Computed values

Compound & Case & Method & Remark & Result \\
\hline
a-InGaZnO4 (cooling rate 3 K/ps) & O atom (bonded to 3 In and 1 Zn at 1.96 to 2.36 Å), defect-free, quenched sample 4 & r2SCAN & such values missed their lab check; a learned potential made the glass & quadrupole coupling C_Q of ¹⁷O -2.32 MHz; field-gradient asymmetry η 0.40 \\
a-In–Ga–Zn–O with cation ratio In:Ga:Zn = 2:1:3 & Ga atom (neighbours O at 1.89, 1.90, 2.02 and 2.02 Å; H at 1.68 Å; nearest metal Zn at 2.72 Å; 1.68 Å from the defect) at interstitial H (charge -1; as H on metal; nearest metals Ga at 1.7 Å, Zn at 2.0 Å, Zn at 2.4 Å, Zn at 2.8 Å and Zn at 3.2 Å) & HSE06 ΔSCF on r²SCAN geometries & not checked against measurements; a learned potential made the glass; usually not the lowest form at this charge; without the cell's charged background, about 0.2 eV higher per unit of positive charge & core-level Ga 2p binding-energy shift (relative to its element's mean in the defect-free film) -0.45 eV \\
m-ZrO2 (space group P21/c) with substitutional Y at 6.25% and Ge at 3.12% of cation sites plus charge-compensating vacancies at 1.56% of O sites & stress-free, one quasi-random Zr29Y2GeO63 cell & r²SCAN+rVV10 & - & effective coordination number of O 3.3; mean bond length of O 2.129 Å \\
OH-terminated amorphous HfO2 (6.7 OH nm⁻²) & methoxo(methyl)bis(methylcyclopentadienyl)hafnium adsorbed on a full inhibitor layer of (dimethylamino)trimethylsilane (bound by SiMe3(NMe2) + H* → SiC3H9* + C2H7N; 2.5 per nm²), 1.19 nm² cell & HSE06-D3(BJ)//r²SCAN+rVV10 & not checked against measurements; includes a rearrangement of the surface; one patch of a glass that a learned potential made & molecular adsorption energy (negative if bound) -0.93 eV \\
a-In–Ga–Zn–O with cation ratio In:Ga:Zn = 2:3:1 & Ga atom (neighbours O at 1.78, 1.80, 1.91 and 1.93 Å; nearest metal Ga at 2.95 Å; 4.72 Å from the defect) at an O vacancy (charge +1; the missing O was bonded to 1 In and 2 Ga; nearest metals Ga at 1.7 Å, In at 2.1 Å, Ga at 2.6 Å, Ga at 2.6 Å and Ga at 3.4 Å) & LAK on r²SCAN geometries & a learned potential made the glass; this form is never the stable one in HSE06 & net s spin on the atom (in its PAW sphere) 0.004 electrons; net p spin on the atom (in its PAW sphere) 0.004 electrons; net d spin on the atom (in its PAW sphere) 0.001 electrons \\
system of one S atom and an unsupported graphene layer with one vacant C site & - & rev-vdW-DF2 on r²SCAN+rVV10 geometries & r2SCAN+rVV10 missed the one such barrier measured; partly strain, at r2SCAN+rVV10's lattice constant & energy relative to the free atom (at the transition state for passing through) -4.61 eV \\
a-SiBCN containing 8 at.% H (Si28B24N54C8H10 cell) & reaction Si-N + H2 → Si-H + H-N of one molecule with one Si-N bond, at one 1.97 Å bond picked for a low transition state, with the attacked Si bonded to 4 N, and the leaving N to 1 B and 3 Si at angles of 82°, 106° and 126° to the bond & r²SCAN on r²SCAN+rVV10 geometries & the same calculation in r2SCAN+rVV10 missed its lab check on reaction energies; the glass is a bond-switching model; this glass's gap and easiest reactions may be those of defects & reaction energy (from the free gas and the empty glass, negative if favourable) 0.02 eV \\
bare Ru(0001) & reaction C3H8ClSi* + H2O → SiMe3Cl + OH* at a full inhibitor layer of chlorotrimethylsilane (bound by SiMe3Cl → SiC3H8Cl* + ½ H2; 1.9 per nm²), 1.57 nm² cell, gas at 10 Pa & transition-state theory on r²SCAN+rVV10 & this method missed its lab check on layers' densities and losses; a barrierless path may exist; some of the layer's molecules broke further as it was packed; the reference surface relaxed to a lower form; the surface rearranged as it relaxed & log10 of the reverse rate constant in s⁻¹ (250 °C) 3.2; log10 of the reaction probability per collision (250 °C) -11.9 \\
bare alpha-Al2O3 (0001) & C atom (in C2H6N; bonded to 3 H and N; one of 2 alike) of reacted SiMe2(NMe2)2 (split into C4H12NSi (on Al and O) and C2H6N (on Al)), coverage 0.73 per nm² & r²SCAN on r²SCAN+rVV10 geometries & other products may be lower & Bader charge of C (ground state) 0.36 e; Bader charge of C (with the core hole, counting its charge) -0.76 e; adsorbate's gain of Bader electrons with the core hole (which overstates the charge transfer) 0.09 \\
clean (001) surface of C54-type TiSi2 & tricarbonyl(trimethylenemethane)ruthenium adsorbed on a full inhibitor layer of 3-hexyne (bound by hexyne → C6H9* + H*; 2.6 per nm²), less one molecule per cell,, 1.57 nm² cell & transition-state theory on optB88-vdW//r²SCAN+rVV10 & not checked against measurements; the slab has a lower form; with estimated vibrations & Arrhenius activation energy of molecular desorption (250 °C) 1.08 eV; log10 of the rate constant of molecular desorption in s⁻¹ (150 °C) 6.4; log10 of the rate constant of molecular desorption in s⁻¹ (250 °C) 8.8; log10 of the rate constant of molecular desorption in s⁻¹ (350 °C) 10.5 \\
gaseous EtC≡CEt & name: 3-hexyne & ωB97M-V//ωB97X-D3(BJ) & - & C 2p share of the orbital emptied by vertical ionization 84 %; H 1s share of the orbital emptied by vertical ionization 14 %; root-mean-square radius of the orbital emptied by vertical ionization 1.6 Å \\
As in place of one Si atom in the top plane of the Si-terminated CoSi2(111) surface & - & RPBE on rescaled rev-vdW-DF2 geometries & the same calculation in rev-vdW-DF2 missed its lab check on pure metals; the thin clean slab is slightly more stable with its upper planes slid & substitution energy (As taken from gaseous AsH3 minus 3/2 H2, Si returned to solid Si) -0.91 eV; segregation energy (from the like site 6.1 Å deep, negative if this site is favored) -1.36 eV \\
the L12 Al3Sc(111) / C11b WSi2(110) junction & listed from the bottom up, matched at 4:7 surface cells, strained by up to 2%, each crystal's close-packed rows turned from the last one's by 10° & LAK + Landauer transport & the same calculation in r2SCAN missed its lab check on sharp joins of pure metals; an idealized interface; sensitive to the cell, as the crystal has few channels & specific resistance 7.71 fΩ m²; mean electron reflection probability (incident from the lower Al3Sc) 85.0 %; mean electron reflection probability (incident from the upper WSi2) 38.1 %; Landauer conductance per area 0.07990 ×10¹⁵ S/m² \\
NH2/H-terminated AlN(10-10) (one NH2 on each surface Al, one H on each surface N) & band of the symmetric N-H stretch of weakly hydrogen-bonded NH2 bonded to Al (4 modes per cell) at the reacting site before the step N-H* + Hf(NMe2)4 → N-Hf(NMe2)3* + HNMe2, 0.9 nm² cell & PBEsol & - & harmonic wavenumber (intensity-weighted mean) 3308 cm-1 \\
4H-SiC & Pd on the Si site, on the hexagonal site of Si, net spin 2 μB at charge 0 and 3 μB at charge -1 & DD-r²SCAN + one-dimensional multiphonon theory with HSE06 coupling & from an extrapolated curve; other routes probably dominate; such values missed their lab check badly, and real capture can be far faster & direct multiphonon capture cross-section at 300 K (hole capture at charge -1) 4.2e-21 cm² \\
reaction of [CdF(H2O)5]⁺ with F⁻ in water to give dissolved [CdF2(H2O)4] and H2O & - & PBE0-D3(BJ)/SMD//B3LYP-D4 with 12 explicit outer waters & the same calculation in ωB97M-V/SMD missed its lab check; the method's mean absolute error on like measurements is 2.2 log units & log10 of the binding constant at 25 °C -2.8 \\
gas-phase reaction Al(OtBu)3 + NH3 → Al(NH2)(OtBu)2 + tBuOH & - & ωB97M-V//PBE0-D3(BJ) & not checked against measurements & reaction enthalpy at 298 K 50.9 kJ/mol; Gibbs energy of reaction at 298 K and 1 bar 37 kJ/mol; Gibbs energy of reaction at 500 K and 1 bar 24 kJ/mol; Gibbs energy of reaction at 700 K and 1 bar 11 kJ/mol \\
gaseous Ni(O2CH) & name: (formato)nickel & PBE0-D3(BJ)//ωB97X-D3(BJ) & not checked against measurements; a ground state's spin is unsure & adiabatic electron affinity 0.95 eV; anion vertical detachment energy 1.39 eV \\
gas-phase dissociation Hnacnac → CH3NC(CH3)CHCCH3 + NHMe & parent molecule: N,N'-dimethyl-2,4-pentanediimine (enamine) & B2GP-PLYP-D3(BJ)//ωB97X-D3(BJ) & not checked against measurements & bond dissociation energy at 0 K 4.44 eV \\
breakdown of Ti(HCl)(NH)Cl already adsorbed on N/Ti-terminated TiN(100) into Ti(NH)Cl* and HCl* & - & RPBE//rev-vdW-DF2 & freeing the products takes more than this barrier; a reactant or product has no intact minimum & activation barrier from the adsorbed reactant 0.09 eV \\
surface reaction HF* → F* + H* on the Si-terminated MnP-type RhSi(011) surface (axes b < a < c) & - & harmonic transition-state theory on RPBE//rev-vdW-DF2 & - & log10 of the forward rate constant in s⁻¹ (200 °C) 9.5; log10 of the forward rate constant in s⁻¹ (300 °C) 9.8; log10 of the forward rate constant in s⁻¹ (400 °C) 10.1; log10 of the backward rate constant in s⁻¹ (300 °C, per site at unit coverages) -2.1; log10 of the reaction probability per collision from the gas (300 °C) -3.1 \\
aqueous complex formation ([Ba(H2O)9]^2+ + C5H7O2^- = [Ba(C5H7O2)(H2O)7]^+ + 2 H2O) & ligand, in any protonation state: acetylacetonate & ωB97M-V/SMD//B3LYP-D4 with no outer waters & this method missed its lab check; the method's mean absolute error on like measurements is 8.1 log units & log10 of the binding constant at 25 °C 5.8; standard Gibbs energy of reaction at 25 °C -33.2 kJ/mol \\
gaseous TiCp(OH)3⁻ & doublet, anion of: (cyclopentadienyl)trihydroxotitanium & ωB97X-D3(BJ) & - & zero-point energy 3.340 eV \\
α-cristobalite SiO2(101) slab with single (Q3) silanols at a coverage of 4.9 nm⁻² & N atom (in C4H12NOSi; bonded to 2 C and Si; accepting an H bond from O) of the adsorbed product of the step O-SiMe2(NMe2)* + N2O → O-SiMe(NMe2)(OMe)* + N2 (earlier: SiMe2(NMe2)2 binds at O-H and loses NMe2 as HNMe2), coverage 0.61 per nm² & r²SCAN+rVV10 & the product may have lower forms & shortest bond length N-C 1.46 Å; longest bond length N-C 1.47 Å; bond length N-Si 1.73 Å; hydrogen-bond length from H to its acceptor (accepted from O) 1.69 Å; height above the adsorbate-free surface's top heavy atom 1.7 Å \\